Within MACE-MPA-0 (machine-learned potential), Al3GaN4 (P3m1) (remark: without LO-TO splitting) is found to have a highest zone-center phonon frequency of 823 cm-1. Within r2SCAN meta-GGA, AgAu2Cu3Pb2 (Amm2) is found to have a formation energy of 0.10 eV/atom. Within r2SCAN+D3(BJ), C10H8Cl2CuI2N2 (P-1) (+1.5% axial strain along [100] at fixed cross-section) (remark: doubtful) is found to have a mean electron effective mass of 3.19 m_e. MoTe8TiW2 (P3m1) was studied in r2SCAN+rVV10, where its volume equals 26.3 Å³/atom. Within r2SCAN meta-GGA, OZr3 (P6_322) is found to have a density of states within about 0.2 eV of the Fermi level of 0.652 states/eV per atom, a shear modulus (Hill average) of 61.72 GPa, a Young's modulus (Hill average) of 161.6 GPa, an elastic constant C11 of 208.2 GPa, an elastic constant C12 of 121.2 GPa and an elastic constant C13 of 90.78 GPa. Co5Ni3Pt2 (P3m1) (under an applied pressure of 5 GPa) was studied in r2SCAN meta-GGA, where its net magnetic moment equals 1.19 μB/atom. Within r2SCAN meta-GGA, Cu3Ag2Zn (Cmmm) is found to have a calculated band gap of 0.00 eV. AlCoSe3 (Cmc2_1) was studied in PET-OMat-S (machine-learned potential), where its shear modulus (Hill average) equals 33.27 GPa, its Young's modulus (Hill average) equals 85.30 GPa, its Poisson's ratio (Hill average) equals 0.282, its longitudinal speed of sound in a polycrystal equals 4.393 km/s, its transverse speed of sound in a polycrystal equals 2.421 km/s and its elastic Debye temperature equals 301.6 K. O7Ru2Sr3 (I4/mmm) (ε_biax = +1% in the (110) plane) was studied in DFT (PBEsol) (remark: doubtful), where its energy relative to the unstrained cell equals 2.150 meV/atom and its mean in-plane stress, positive in tension equals 2.081 GPa. Au3BiIn (P3m1) (ε_biax = +1% in the (0001) plane) was studied in r2SCAN meta-GGA, where its density of states within about 0.2 eV of the Fermi level equals 0.322 states/eV per atom and its mean in-plane stress, positive in tension equals 1.101 GPa. Within DFT-LDA, CoFeMn2 (Imm2) is found to have a density of states within about 0.2 eV of the Fermi level of 1.399 states/eV per atom, a mean Fermi velocity of 2.159 10⁵ m/s, a spin polarisation near the Fermi level of 19.82 %, a largest spin moment on one atom of 1.955 μB, a magnetocrystalline anisotropy (positive for an easy axis) of 0.042 meV/atom and a magnetocrystalline anisotropy per volume (positive for an easy axis) of 0.649 MJ/m³. Within r2SCAN meta-GGA, Nb5Mn4Ru (P4/mmm) is found to have a volume of 14.5 Å³/atom. Within SCAN+rVV10, AsCdP (C2) (under an applied pressure of 1.5 GPa) is found to have a volume of 20.4 Å³/atom. CdNb8 (I4/mmm) was studied in r2SCAN meta-GGA, where its density of states within about 0.2 eV of the Fermi level equals 0.995 states/eV per atom. FeIn3Mg (Pm-3m) was studied in r2SCAN meta-GGA (remark: not the ground state; doubtful), where its density of states within about 0.2 eV of the Fermi level equals 0.556 states/eV per atom. Within r2SCAN meta-GGA, Ge5Si3 (R3m) (ε_biax = +3% in the (0001) plane) is found to have an energy relative to the unstrained cell of 22.29 meV/atom and a mean in-plane stress, positive in tension of 5.327 GPa.